DFT results

According to vdW-DF-cx, Hf2CrMn2Fe in C2/m (remark: doubtful: it includes the strain energy of another functional's geometry) has an E_f of -0.21 eV per atom.
According to evGW0@r2SCAN, tetragonal VPO5 in P4/nmm has a calculated E_gap of 4.17 eV.
Experimentally, LuNbO4 (C2/c) has a static permittivity of 17.4 (ceramic, microwave frequency (GHz)). At the r2SCAN level, LuNbO4 in Cmcm shows a static εr of 9.9.
According to PBEsol, trigonal RbLiZnF6 in P312 (uniaxial [0001] strain of +1.5%) (remark: doubtful: the average over energy may be far from the value at the Fermi level itself, and can even change the other way) has a D(E) averaged from about 0.2 eV below to about 0.2 eV above EF of 1.233 states/eV per atom.
In the lab, CsNO3 (P31) shows a formation enthalpy of -506 kJ/mol, or -1.049 eV/atom (298 K). According to PBEsol, rhombohedral CsNO3 in R3m has an E_f of -1.14 eV per atom.
According to r2SCAN, hexagonal Cd2MnS3 in P63mc (remark: not the ground state; without LO-TO splitting) has a top zone-centre optical mode of 324 cm⁻¹.
Measurements on PtS2 (P-3m1) find a band gap of 0.95 eV (layer-type structure). According to LDA, PtS2 in P63mc has a calculated E_gap of 0.75 eV.
At the LDA level, tetragonal Fe2C in I4/mcm shows a D(E) averaged from about 0.2 eV below to about 0.2 eV above EF of 1.024 states/eV per atom, a spin polarization ratio near the Fermi energy of -28.35 % and a highest spin moment of any atom of 1.638 μ_B.
At the PBEsol level, monoclinic RbKAuAs in P21/m (-1.5% equibiaxial strain in (010)) shows a calculated minimum direct band gap of 0.861 eV.
According to r2SCAN, monoclinic Rb2AcYS4 in P2/m (constrained to the Rb2AcYSe4 lattice) has an average nearest-neighbor distance of 3.062 Å and an average distance from the S site to its 6 nearest neighbors of 3.264 Å.
In experiments on unstrained Mg (hcp, P63/mmc), the electron–phonon coupling constant is 0.29 (tunnelling, proximity tunnel effect). At the r2SCAN level, hcp Mg in P63/mmc (-3.6% uniaxial strain along [11-20]) shows an electron-phonon coupling constant λ of 0.223 and an average distance an electron travels between collisions at 300 K of 27.50 nm.
At the HSE06 level, tetragonal Hf2Ti2O in P4/mmm (constrained to the Hf2Zr2O lattice) shows a D(E) averaged from about 0.2 eV below to about 0.2 eV above EF of 0.496 states/eV per atom.
At the r2SCAN+SOC level, BaHfS3 in Cmmm shows a mean atomic volume of 25.0 Å3/atom.
According to PBEsol, Au2Ni3 in I4/mmm (at 3 GPa) has a D(E) averaged from about 0.2 eV below to about 0.2 eV above EF of 1.190 states/eV per atom, a spin polarization ratio near the Fermi energy of -50.56 % and a highest spin moment of any atom of 0.515 μ_B.
According to PBEsol, wurtzite ZnO in P63mc (+0.8% biaxial strain in the (10-10) plane) has an E_strained − E_unstrained of 0.542 meV atom⁻¹ and an average in-plane stress (tensile positive) of 1.460 GPa.
According to BEEF-vdW, SrNiZnGa in R3m has a D(E) averaged from about 0.2 eV below to about 0.2 eV above EF of 0.571 states/eV per atom and an average electron speed at the Fermi level of 4.250 10⁵ m/s.
According to PBEsol, orthorhombic InS in Pnnm (+0.5% equibiaxial strain in (100)) has an E_strained − E_unstrained of 0.221 meV atom⁻¹ and an average in-plane stress (tensile positive) of 0.309 GPa.
At the PET-MAD-S 1.6+D3(BJ) (machine-learned potential) level, orthorhombic AgCu2PS4 in Pmn21 (uniaxial [010] strain of +2.4%) shows an E_strained − E_unstrained of 2.039 meV atom⁻¹ and a stress along the uniaxial loading direction (positive for tension) of 1.504 GPa.
At the DD-RSH-CAM level, AlB2N3 in Imm2 shows a calculated E_gap of 5.32 eV.
According to WC, tetragonal Sn4ZnSe5 in I4 has a calculated E_gap of 0.00 eV.
At the r2SCAN level, LiFeBr4 in I-4 (on the lattice of LiFeCl4) shows a lowest ω_opt(Γ) (< 0 if imaginary) of 58.19 cm⁻¹.
Experiment gives ZnCO3 (R-3c) at ambient pressure a refractive index of 1.7. At the HSE06+BSE level, smithsonite (ZnCO3) (under 1.5 GPa) shows a binding energy of the lowest Q = 0 exciton of 1.590 eV, an energy of the first bright exciton of 6.069 eV and a refractive index n at 589 nm with electron-hole interaction of 1.843.
According to PET-OMat-S+D3(BJ) (machine-learned potential), triclinic MgGaAlSeS2Te in P1 ((001) plane strained biaxially by +1.6%, remaining dimensions unchanged) has an E_strained − E_unstrained of 3.218 meV atom⁻¹ and an average in-plane stress (tensile positive) of 1.270 GPa.
According to r2SCAN, hexagonal ScCuSi in P63/mmc (-0.8% equibiaxial strain in (0001)) has a lowest ω_opt(Γ) (< 0 if imaginary) of -139.2 cm⁻¹.